Simulation summary

Q: What does HSE06 give for the YFeB (100) surface [P4/nmm] (12.3 Å film)?
A: The calculated energy gap is 0.00 eV.

Task: estimate the optB88-vdW result for a Ti-for-Zr substitution (Ti(Zr)) (site 1 of 2) in Zr3Ta4C7 [C2/m] (1 in 9) (remark: doubtful: it includes the strain energy of another functional's geometry).
Answer: energy of substitution 0.30 eV

Q: What does BLYP give for beta-ZrSi [Cmcm]?
A: The average DOS within approximately ±0.2 eV of the Fermi level is 0.275 states/eV per atom and the average Fermi velocity is 4.749 10⁵ m/s.

Task: estimate the PET-MAD-S 1.6 (machine-learned potential) result for a neutral Pt-on-S antisite in La6PtSe3S2 [P-1] (36-atom cell, from the pure elements).
Answer: defect formation energy 2.19 eV

Task: estimate the LDA result for an Al-for-Ni substitution (Al(Ni)) (next to 1 Co, 1 Ge, 7 Ni and 4 Si) in CoNi7Si2Ge2 [Pm] (1 in 14) (remark: doubtful: it includes the strain energy of another functional's geometry).
Answer: energy of substitution 0.82 eV

Task: estimate the optPBE-vdW result for a neutral Zn vacancy (V(Zn)) in LaAg3Zn2 [P6/mmm] (36-atom cell).
Answer: average DOS within approximately ±0.4 eV of the Fermi level 0.603 states/eV per atom

Task: estimate the AM05 result for Ge substituting for Ga (8-fold site) in SrLaGa2 [P-1] (1 in 16) (remark: doubtful: it includes the strain energy of another functional's geometry).
Answer: energy of substitution -0.60 eV

Task: estimate the HSE06 result for the (11-20) surface of RuCo3 [P-6m2] (6.4 Å film).
Answer: average DOS within approximately ±0.2 eV of the Fermi level 0.338 states/eV per atom, spin polarization near the Fermi level -37.19 % and largest on-site spin moment 2.155 μ_B

Task: estimate the HSE06 result for the Sc4Rh2NiGa (10-10) surface [R-3m] (3.9 Å film).
Answer: average DOS within approximately ±0.2 eV of the Fermi level 0.521 states/eV per atom

Task: estimate the HSE06 result for the (001) surface of Te [Pm-3m] (9.7 Å film) (remark: doubtful).
Answer: average DOS within approximately ±0.2 eV of the Fermi level 0.542 states/eV per atom

Task: estimate the r2SCAN result for a neutral Ni vacancy in Ti2RhNiSb2 [R3m] (24-atom cell, from the pure elements).
Answer: defect formation energy 0.82 eV

Q: What does rev-vdW-DF2 give for the MgPd6Ga8 (10-11) surface [R-3] (11.8 Å film)?
A: The average DOS within approximately ±0.2 eV of the Fermi level is 0.304 states/eV per atom.

Q: What does HISS give for the (001) surface of Ca2SiO4 [C2/c] (11.9 Å film)?
A: The calculated E_g (direct) is 6.383 eV.

Task: estimate the MS-PBEl result for a Hf-for-Ta substitution (Hf(Ta)) (site 1 of 2) in TaIr [Pmma] (1 in 12).
Answer: average DOS within approximately ±0.4 eV of the Fermi level 0.765 states/eV per atom

Task: estimate the HSE06 result for TaNb6C2N5 [P-6m2].
Answer: bulk modulus 334 GPa

Task: estimate the r2SCAN result for TiMnSb [Pnma] (remark: doubtful).
Answer: magnetization M 0.68 μB/atom

Q: What does PBEsol give for the CdZn2SeTe2 (100) surface [I-4m2] (10.7 Å film)?
A: The electron affinity χ is 3.92 eV.

Task: estimate the PBEsol result for the neutral Cu interstitial (Cu(i)) in AuSnSb [F-43m] (24-atom cell, from the pure elements).
Answer: defect formation energy 0.82 eV

Q: What does PBEsol give for a neutral Au vacancy (V(Au)) in Ta4AuC2P [P-6m2] (32-atom cell, from the pure elements)?
A: The defect formation energy is 2.50 eV.

Q: What does WC give for the IrPtGe2 (010) surface [P2_1/m] (3.7 Å film)?
A: The WF is 4.60 eV.

Q: What does HSE06 give for CdHgTe2 [Pmn2_1]?
A: The calculated energy gap is 0.81 eV.

Task: estimate the HSE06+D3(BJ) result for a Ga-for-Sn substitution (Ga(Sn)) (site 1 of 2) in HfSn2PtSe8 [P3m1] (1 in 6) (remark: doubtful: it includes the strain energy of another functional's geometry).
Answer: energy of substitution 0.62 eV

Task: estimate the revTPSS result for a neutral Sb antisite on the As site (Sb(As)) (site 2 of 4) in Ga8PAs4Sb3 [Cm] (32-atom cell, from the pure elements) (remark: doubtful: it includes the strain energy of another functional's geometry).
Answer: defect formation energy 0.44 eV

Q: What does HSE06 give for S substituting for B (next to 2 B) in W3RhB3 [Cmcm] (1 in 18)?
A: The average DOS within approximately ±0.4 eV of the Fermi level is 0.285 states/eV per atom.

Task: estimate the PET-OMat-S (machine-learned potential) result for V4Rh5 [I4/mmm].
Answer: lowest Γ-point phonon frequency excluding acoustic modes (imaginary reported as negative) 61.12 cm⁻¹

Q: What does HSE06 give for an ultrathin sheet of TiSnPtS6 [Cm] (2 layers)?
A: The calculated E_g (direct) is 1.748 eV and the orientationally averaged effective hole mass (harmonic average) is 0.399 m_0.

Q: What does PBEsol give for the (110) surface of Fe2CoPtB2 [Fmm2] (7.4 Å film)?
A: The mean nearest-neighbour distance is 2.053 Å, the extent of the slab's atomic coordinates along the surface normal is 6.378 Å and the minimum nearest-neighbour distance is 1.899 Å.

Task: estimate the r²SCAN+D3(BJ) result for an ultrathin sheet of InSb2Se [R3m] (1 layer).
Answer: cleavage energy E_cl 0.46 J/m²

Q: What does PBEsol give for a Mn-for-Li substitution (Mn(Li)) (6-fold site) in Li4NCl [C2/m] (under -1.5% of biaxial strain in the (10-10) plane (on the ordered crystal's own axes), 1 in 16)?
A: The calculated max. energy gap near E_F is 0.498 eV and the calculated energy gap between occupied and unoccupied states is 0.000 eV.

Q: What does PBEsol give for La3Ga [P6_3/mmc]?
A: The average DOS within approximately ±0.4 eV of the Fermi level is 1.092 states/eV per atom.

Task: estimate the MACE-MPA-0 (machine-learned potential) result for Y4Zr2As5P [Cm].
Answer: elastic Debye temperature θ_D 375.5 K

Task: estimate the r2SCAN result for the CrNi4 (001) surface [I4/m] (6.9 Å film).
Answer: mean nearest-neighbour distance 2.417 Å, extent of the slab's atomic coordinates along the surface normal 5.660 Å and minimum nearest-neighbour distance 2.396 Å